Formula; Space group; System; Theory; Remark; Surface energy [J m⁻²]
Zr5TaSi4; P4/m; (110) facet; r2SCAN+rVV10; -; 2.5
Ga3SiCN3; Pm; (001) facet; r2SCAN+rVV10; may be polar; 2.4